Computed values

Crystal; Space group; Functional; Result
Ca6Pt2Ag; Immm, #71; r²SCAN; resistivity–mean free path product along the worst axis 29.0 ×10⁻¹⁶ Ω m²
CdAl3(BO3)4; R32, #155; r²SCAN; "average Bader volume per Cd atom 13.8 Å3; average Bader volume per Al atom 3.2 Å3; average Bader volume per B atom 1.4 Å3; average Bader volume per O atom 12.6 Å3"
SrSnSiS4; P21/m, #11; r²SCAN; E_form -1.2 eV/atom
HfZr9In2; P4/mmm, #123; r²SCAN; E_form -0.2 eV/atom
Ba4PdP2; I-42d, #122; r2SCAN+rVV10; "Vzz at the Ba nucleus -7.60 ×10²¹ V/m²; quadrupole asymmetry parameter for barium 0.35; magnitude of e²qQ/h at the Ba site 43.4 MHz; highest Ba NQR frequency 22.1 MHz; Vzz at the P nucleus -1.74 ×10²¹ V/m²; quadrupole asymmetry parameter for phosphorus 0.51"
PdGa3; Cmcm, #63; r²SCAN; "11 component of the elastic stiffness tensor in Voigt notation 111 GPa; 12 component of the elastic stiffness tensor in Voigt notation 88.1 GPa; 13 component of the elastic stiffness tensor in Voigt notation 85.0 GPa; 22 component of the elastic stiffness tensor in Voigt notation 220 GPa; 23 component of the elastic stiffness tensor in Voigt notation 50.1 GPa; 33 component of the elastic stiffness tensor in Voigt notation 138 GPa"
Ta6NbIr; Cmmm, #65; r²SCAN; "modulus of rigidity (G) 57.4 GPa; modulus of elasticity 158 GPa; Poisson's ratio 0.38; mass density 16.4 g/cm^3; bulk modulus 219 GPa; universal anisotropy index A^U 0.16"
Cs2Cu3PdF12; R-3m, #166; r2SCAN+U; max. atomic-sphere spin moment ms 0.80 Bohr magnetons
WFe2Pt9; P4/mmm, #123; r²SCAN; D(EF) 0.67 per eV per atom
CsSe2IO8; C2/m, #12; r²SCAN; "nearest-neighbour bond length d(Se–O) 1.61 Å; nearest-neighbour bond length d(I–O) 2.14 Å; nearest-neighbour bond length d(Cs–O) 3.09 Å"
C13H9N2O3ReS; P-1; r2SCAN+rVV10; "effective electron mass along a direction 3° from [010] 2.2 m₀; electron mass in a direction 7° away from the perpendicular to the b–c plane 9.9 m₀; electron effective mass along a direction 8° from the reciprocal axis c* 34 m₀"
Hg2AsF6; C2/m, #12; r2SCAN+rVV10; 46 component of the elastic stiffness tensor in Voigt notation 1.3 GPa